Computed values

We ran DFT (r2SCAN) on monoclinic ordered In0.5Ga1.5O3 (Cm) and found that its temperature coefficient of the conduction band edge at 300 K (fixed lattice) is -0.28 meV/K, its ZPR_c at fixed lattice constants is -130 meV and its CB edge energy shift ΔE_c at 300 K excluding lattice expansion is -180 meV. When rhombohedral KLuO2 (R-3m) (at T = 600 K) is calculated with DFT (r2SCAN), the percentage ratio of third-order to harmonic forces under classical thermal sampling is 25, the four-phonon percentage of the total scattering rate of heat-carrying phonons is 15 and the 100 × κ_C/(κ_P + κ_C) is 5. We ran r²SCAN+rVV10 and r²SCAN on triclinic BaAg2SnSe3S (P1) and found that its maximum thickness-shear electromechanical coupling coefficient k² is 1.4 %, its max. e31,f (clamped film) is 0.24 C/m² and its highest piezoelectric harvester figure of merit is 0.57 GPa. When electrons in orthorhombic BaErCuS3 (Cmcm) is calculated with r²SCAN+SOC, the maximum PF/τ at 300 K is 3.7 ×10¹⁰ W/(m K² s), the maximum PF/τ at 600 K is 10 ×10¹⁰ W/(m K² s) and the maximum PF/τ at 900 K is 19 ×10¹⁰ W/(m K² s). We ran DFT (r2SCAN) on BaZnGeO4 (P63) and found that its spontaneous polarization is 39.4 μC cm⁻², its switching energy barrier ΔE (upper limit) is 111 meV per atom, its upper limit on the depth of the polar energy well is 50.7 meV per atom, its upper limit on the intrinsic ferroelectric switching field E_sw is 87.1 MV/cm and its energy difference ΔE (non-polar reference minus polar structure) is 50.7 meV per atom. We ran r²SCAN+rVV10 and r²SCAN on Ga2AlAsTe3 (Cm) and found that its maximum thickness-shear electromechanical coupling coefficient k² is 0.9 %, its max. e31,f (clamped film) is 0.12 C/m² and its highest piezoelectric harvester figure of merit is 0.12 GPa. When hexagonal Ca3C3Se (P-6m2) (at T = 300 K) is calculated with DFT (r2SCAN), the phonon thermal conductivity is 2.0 W/m-K, the lattice thermal conductivity κ_pure of isotopically pure material is 2.1 W/m-K, the lattice contribution to the thermal conductivity with 100 nm grains is 1.8 W/m-K, the lattice contribution to the thermal diffusivity is 1.2 mm²/s, the volumetric heat capacity at constant volume is 1.73 MJ/(m³ K) and the heat-capacity-weighted anharmonic linewidth-to-frequency ratio in percent is 5.7. We ran DFT (r2SCAN) on tetragonal ordered BeGe0.5Si0.5P2 (I-4) and found that its average on-site IFC (Be) is 148 N/m, its average on-site IFC (Ge) is 237 N/m, its average on-site IFC (Si) is 259 N/m and its average on-site IFC (P) is 220 N/m.